DFT results

r2SCAN with HSE06 band edges predicts that Tc$_3$Pt on top of HfSiO$_4$ (remark: a learned potential made the glass; doubtful) has a hole barrier of 4.187 eV. r2SCAN+rVV10 predicts that Na(110)/Ca-terminated CaTiO$_3$(010) has a spacing of 2.51 Å. r2SCAN+rVV10 predicts that Fm$\bar{3}$m NbN(100) on a P6$_3$cm YInO$_3$(10$\bar{1}$0) substrate has a shortest distance across of 1.80 Å and an interface dipole of -0.18 eV. r2SCAN+rVV10 with HSE06 band edges predicts that P21/c La2SiO5(010) on P-1 Te3SeO8(001) has a valence offset (film less substrate) of -0.16 eV and a conduction offset (film less substrate) of 2.17 eV. r2SCAN with HSE06 band edges predicts that a NiGe/GaN(0001) Schottky contact (remark: this method failed its lab check) has an electron barrier of 1.02 eV and a hole barrier of 2.14 eV. DFT (r2SCAN) gives Si→Ga substitution at the ZrSi$_2$(010)/Si(001) junction interface (2D concentration of 0.42×10¹⁴ atoms per cm²) (remark: the contact is strongly strained; the reference site may not be converged; an idealized interface; this method failed its lab check) a segregation energy (from the interior of Si) of -0.69 eV and a segregation energy (from the interior of ZrSi2) of 0.13 eV. HSE06 with r2SCAN's spin-orbit shift predicts that a ZrNBr/MoSi$_2$N$_4$ heterobilayer has a calculated lower sheet's gap of 2.396 eV and a calculated upper sheet's gap of 2.579 eV. r2SCAN+rVV10 gives Pnnm CuSe$_2$(010) on a C2/m TaAs$_2$(100) substrate a work of separation of 1.62 J/m², a shortest distance across of 2.49 Å and a contact potential of 0.31 eV.